Crystal & System & Functional & Remark & log10 hopping rate [s⁻¹], metal-bound H to OH, lowest-Ea hop, charge state -1, 100 °C & log10 hopping rate [s⁻¹], metal-bound H to OH, lowest-Ea hop, charge state -1, 250 °C & log10 hopping rate [s⁻¹], metal-bound H to OH, lowest-Ea hop, charge state -1, 400 °C \\
\hline
H interstitial in low-density amorphous InGaZnO4 (4.75 g/cm³) & mean over sites & HSE06 (relaxed in HSE06) + transition-state theory with r2SCAN prefactors & a learned potential made the glass; not checked against measurements; in r2SCAN it would probably ionise first at some sites; a larger cell would probably lower r2SCAN's barrier at some sites & -1.8 & 2.5 & 4.9 \\